cubic intermetallic CaCu₄In(211) surface (F-43m)
functional: PBEsol
γ_surf: 1.38 J/m²

cubic Pt (platinum) (Fm-3m)
functional: PBEsol
bulk modulus B: 288 GPa
experimental value: bulk modulus 282.7 GPa (fcc, 298 K, derived from single-crystal elastic constants)

monoclinic zirconium cobalt silicide (ZrCo₃Si₂) (C2/m)
functional: r2SCAN+rVV10
largest atomic magnetic moment: 0.96 Bohr magnetons
spontaneous magnetization: 0.00 T
magnitude of the spin polarization at the Fermi level: 0.00 %
E(lowest non-FM order) − E(FM): -13 meV per magnetic atom

Sc2GaSn3 (I41/amd), (001) surface
functional: r²SCAN
γ_surf: 0.79 J/m²

rhombohedral strontium rhodium boride (SrRh₁₂B₆) (R-3m)
functional: r²SCAN
r2SCAN resistivity of a square wire of width 8 nm at 300 K, including any spin-orbit correction: 58.3 μΩ-cm
electron mean free time in the Drude model at 300 K: 8.97 fs
Ziman resistivity ρe-ph at T = 77 K (r²SCAN plus SOC correction, if any): 7.03 μΩ-cm
ħω_p (r²SCAN): 3.20 eV
(1/ρ)(dρ/dT) of the phonon-limited resistivity at 300 K in r2SCAN with any SOC correction: 0.382 % per K
resistivity along the most resistive direction divided by that along the least resistive (r²SCAN, any spin-orbit correction included): 1.36

La2Pt3Ge (R-3m), (20-25) surface
functional: r²SCAN
γ_surf: 0.93 J/m²

tetragonal mercury cadmium sulfide (HgCd₄S₅) (I-4)
functional: r²SCAN
volume: 25.5 Å³ per atom

Cu2Ga2Se3S (C2)
functional: r2SCAN+rVV10
magnetization M: 0.00 Bohr magnetons per atom

BaAlSi5O2N7 (P1)
functional: HSE06
magnetization M: 0.00 Bohr magnetons per atom

CaAlSiH (P3m1)
functional: r2SCAN+rVV10
bulk modulus B: 59 GPa

Cd2SiO4 (Pnma)
functional: r²SCAN
volume: 15.5 Å³ per atom

monoclinic Ba₃Si₂As₄ (C2/c)
functional: r²SCAN
mass per unit volume: 4.61 g/cm^3
formation energy with respect to competing phases: -13 meV/atom
cohesive energy per atom: 3.99 eV atom⁻¹

hexagonal titanium zinc boride (Ti₂ZnB₂) (P-6m2)
functional: r²SCAN
mass per unit volume: 5.09 g/cm^3
formation energy with respect to competing phases: 107 meV/atom
cohesive energy per atom: 5.32 eV atom⁻¹
D(EF): 0.52 per eV per atom

ZnO (F-43m)
functional: HSE06
HSE06 BTE lattice thermal conductivity κL in the best-conducting direction at 300 K: 59.58 W m⁻¹ K⁻¹
increase in lattice thermal conductivity on isotopic purification at 300 K (HSE06): 12.2 %

monoclinic intermetallic Fe₃Pd₈ (C2/m)
functional: r²SCAN
mass per unit volume: 10.71 g/cm^3
formation energy with respect to competing phases: 7 meV/atom
cohesive energy per atom: 4.40 eV atom⁻¹
D(EF): 0.48 per eV per atom

orthorhombic sodium lithium telluride (NaLiTe) (Pnma)
functional: AMSET (on r2SCAN's bands)
μn (photodiode): 27.0 cm2/V·s
photodiode hole mobility μh: 13.9 cm2/V·s

rhombohedral copper platinum sulfide (Cu₃Pt₃S₈) (R-3m)
functional: r²SCAN
largest atomic magnetic moment: 0.31 Bohr magnetons
spontaneous magnetization: 0.00 T
magnitude of the spin polarization at the Fermi level: 0.00 %
E(lowest non-FM order) − E(FM): -10 meV per magnetic atom

tetragonal lead indium telluride (Pb₄InTe₅) (I4/mmm)
functional: r²SCAN
modulus of rigidity: 23 GPa
E: 59 GPa

Ca3GeO5 (P63mc)
functional: r²SCAN
modulus of rigidity: 51 GPa
E: 130 GPa

tetragonal DyNbO₄ (dysprosium niobate) (I4₁/a)
functional: r²SCAN
high-frequency dielectric constant ε∞ (r2SCAN): 4.45

Cu2HfTe3 (C2/m)
functional: HSE06
computed band gap: 0.55 eV

tetragonal intermetallic Fe₃Co (P4/mmm), start: r²SCAN
functional: G0W0 from r2SCAN
hot-electron lifetime at 2 eV (G0W0): 8.8 fs
G0W0 electron inelastic mean free path at 2 eV: 2.6 nm
inelastic lifetime τ of 2 eV holes in the G0W0 approximation: 7.7 fs
hole IMFP at 2 eV (G0W0): 1.2 nm
G0W0 electron inelastic mean free path at 5 eV: 1.2 nm
λ_maj/λ_min for electrons at 2 eV (G0W0): 10.3

monoclinic GdMoO₄Cl (C2/m)
functional: r2SCAN+U
mass per unit volume: 4.70 g/cm^3
formation energy with respect to competing phases: -27 meV/atom

rhombohedral lithium scandium oxide (Li₃ScO₃) (R-3), (0001) surface plane
functional: r²SCAN
ionization potential: 4.36 eV

tetragonal indium bismuth phosphide (In₂BiP) (I-42d)
functional: Boltzmann equation in r2SCAN+rVV10
proportion of κL due to wave-like phonon tunnelling at 300 K (Boltzmann equation, r2SCAN): 1.29 %
mean phonon Γ/ω at 300 K (r2SCAN BTE): 0.83 %

trigonal intermetallic KBaGa (P-3m1)
functional: r²SCAN
volume: 50.2 Å³ per atom

orthorhombic yttrium indium oxide (Y₅In₂O₂) (Imma)
functional: r²SCAN
r2SCAN resistivity of a square wire of width 8 nm at 300 K, including any spin-orbit correction: 89.8 μΩ-cm
r2SCAN Drude scattering time τ of electrons at 300 K, including any SOC correction: 12.0 fs
Ziman resistivity ρe-ph at T = 77 K (r²SCAN plus SOC correction, if any): 20.49 μΩ-cm
r2SCAN plasma energy including any spin-orbit correction: 1.92 eV
temperature coefficient of resistivity (TCR) due to electron-phonon scattering at 300 K: 0.360 % per K
resistivity along the most resistive direction divided by that along the least resistive (r²SCAN, any spin-orbit correction included): 2.31

orthorhombic potassium palladium sulfide (K₂PdS₂) (Immm)
functional: Boltzmann equation in r2SCAN
proportion of κL due to wave-like phonon tunnelling at 300 K (Boltzmann equation, r2SCAN): 3.07 %
κph anisotropy (most conductive over least conductive direction) at T = 300 K in r2SCAN: 3.71
lattice thermal conductivity along the least conductive direction at 300 K (r2SCAN): 1.90 W m⁻¹ K⁻¹
r2SCAN average phonon linewidth-to-frequency ratio at 300 K: 2.1 %
directionally averaged lattice thermal conductivity κL at 300 K from the r2SCAN phonon BTE: 3.63 W m⁻¹ K⁻¹

rhombohedral intermetallic ZrTi₂Fe₉ (R-3m)
functional: r²SCAN
volume: 13.5 Å³ per atom

rhombohedral intermetallic VCo₄Be₃ (R-3m)
functional: r²SCAN
remark: the magnetic order is undecided
magnetization M: 0.00 Bohr magnetons per atom

orthorhombic strontium rhodium arsenide (SrRh₅As₂) (Immm)
functional: r²SCAN
modulus of rigidity: 64 GPa
E: 170 GPa

Mg2Co5B4 (Fmmm)
functional: r²SCAN
enthalpy of formation: -0.19 eV atom⁻¹